Crystal, Symmetry, Method, Remark, Formation energy from the elements [eV/atom]
CdAlPd2, Fm-3m, vdW-DF2, doubtful: it includes the strain energy of another functional's geometry, -0.45
WAs, Pnma, HSE, -, -0.01
tetragonal Ba2MgCu3Sb4, P-4m2, PET-OMAD-S (machine-learned potential), -, -0.55
D022 niobium trialuminide, -, PET-MAD-S 1.6 (machine-learned potential), -, -0.47